{"compound": "gaseous SbFCl", "system": "name: chlorofluoroantimony", "method": "G0W0@ωB97X-D3(BJ)//ωB97X-D3(BJ)", "remark": "not checked against measurements", "negative of the energy of occupied level 1 relative to vacuum, counted from the highest, degenerate levels grouped [eV]": 8.7, "negative of the energy of occupied level 2 relative to vacuum, counted from the highest, degenerate levels grouped [eV]": 11.7, "negative of the energy of occupied level 3 relative to vacuum, counted from the highest, degenerate levels grouped [eV]": 12.0, "negative of the energy of occupied level 4 relative to vacuum, counted from the highest, degenerate levels grouped [eV]": 12.1, "negative of the energy of occupied level 5 relative to vacuum, counted from the highest, degenerate levels grouped [eV]": 12.3, "negative of the energy of occupied level 6 relative to vacuum, counted from the highest, degenerate levels grouped [eV]": 12.6}